* BSe in P-3m1: r²SCAN+D3(BJ) volume 16.4 Å³ per atom
* V<sub>2</sub>NiCu intermetallic in P4/mmm: SG4 volume 11.8 Å³ per atom
* sodium indium bromide (Na<sub>2</sub>In<sub>3</sub>Br<sub>5</sub>) in C2/m: r²SCAN volume 32.1 Å³ per atom
* aluminum telluride (AlTe) in R3m, pressurized to 8 GPa: rev-vdW-DF2 volume 26.1 Å³ per atom